Within B3LYP-D4/C-PCM with 12 explicit outer waters, aqueous [WO(HO2)(O2)2(H2O)]⁻ (pentagonal bipyramidal, singlet, ligand bound by 5 O, protonated at O; ligand, in any protonation state: peroxide) is found to have an average distance from tungsten to the oxygen donor atoms of the ligand of 1.978 angstrom, an average W–O(oxo) bond length of 1.718 angstrom, an average tungsten–water bond length of 2.406 angstrom, a nHB donated to outer-shell waters of 3 and a number of HOH···solute hydrogen bonds from the outer waters of 7.